- TaMoB2 in Amm2, (111) surface: DFT-r2SCAN γ_surf 2.8 J m⁻²
- ordered Ba₀.₈₇₅Sr₀.₁₂₅W₂O₉Te in Cm: DFT-HSE06 calculated E_gap with SO coupling 4.15 eV
- CuCaAs in P6₃/mmc: DFT-r2SCAN ΔEf -1.0 eV per atom
- MnZn₄Te₄Se in I4̄: r2SCAN+rVV10 rigidity modulus 22 GPa, elastic modulus 58 GPa
- WTa₂ in I4/mmm, (001) surface: DFT-r2SCAN γ_surf 2.9 J m⁻²
- ordered PbZr₀.₆₂₅Ti₀.₃₇₅O₃ in Pm: DFT-r2SCAN r2SCAN high-frequency relative permittivity 5.76
- Ga₂Sc₆N in Fm3̄m: DFT-r2SCAN ΔEf -0.8 eV per atom
- Sc₂GeTe₄ in C2/m, (100) surface: r2SCAN+rVV10 γ_surf 0.2 J m⁻²
- zinc gallate spinel: r2SCAN for the defects, against the other code's G0W0 band edges p-type limit of EF − EV(G0W0) 2.62 eV, n-type pinning energy below the G0W0 conduction band minimum -0.41 eV
- Sc₄AsSe₃ in I4/mmm: DFT-r2SCAN specific surface energy of the easiest face in its most favourable termination 0.48 J m⁻², work function Φ for the most stable facet and termination 2.97 eV
- SnIn₄S₄ in Pa3̄, (110) surface: DFT-r2SCAN (remark: perhaps lowered by a distortion) γ_surf 0.7 J m⁻²
- CuYBaS₃ in Cmcm: DD-r2SCANH with spin-orbit coupling calculated band gap Eg 2.5 eV
- NiNb₂Si₂ in C2/m, (311̄) surface, nonmagnetic calculation: DFT-r2SCAN WF 4.5 eV
- MgCuF₅ in C2/c: DFT-r2SCAN maximum atomic magnetic moment μ_max 1.22 μB, saturation magnetisation μ_0M_s 0.00 T, E(lowest non-FM order) − E(FM) -68 meV per magnetic atom
- Cu₂Ni₁₅Sc₂ in R3̄m: DFT-r2SCAN calculated band gap Eg 0.0 eV
- GaY in Pm3̄m: DFT-r2SCAN magnetization M 0.0 μB per atom